With r2SCAN meta-GGA, we obtain for DyRuGa₃ [Pm3̄m, cubic] a field gradient Vzz (Ru) of 3.00 ×10²¹ V/m², a field gradient's asymmetry (Ru) of 0.00, a quadrupole coupling size (Ru) of 33.4 MHz and a highest NQR line (Ru) of 10.0 MHz.
Calculations on La₄RuSn₈ [Pmm2, orthorhombic] with r2SCAN meta-GGA yield a field gradient Vzz (Ru) of -2.94 ×10²¹ V/m², a field gradient's asymmetry (Ru) of 0.22, a quadrupole coupling size (Ru) of 32.7 MHz and a highest NQR line (Ru) of 9.72 MHz.